Simulation summary

| Compound | Symmetry | System | Functional | Density of states within about 0.2 eV of the Fermi level [states/eV per atom] |
|---|---|---|---|---|
| Sc₂MgN(112̄0) surface | P6₃/mmc | 4.8 Å film | hybrid DFT (HSE06) | 0.727 |